Simulation summary

Compound & System & Functional & Remark & Passivation reaction energy (negative if exothermic) exchanging atoms with rhombohedral Sb and Si (Fermi level at mid-gap of Si0.75Ge0.25) [eV] \\
\hline
SiO2 on Si0.75Ge0.25(001) strained to Si & Si dangling bond (backed by two Si and one Ge, a centre of the Pb family) with Sb in place of the Si near the interface, 0.9 Å into the Si0.75Ge0.25 from interface 1 & HISS & one site in one model; not checked against measurements & -1.00 \\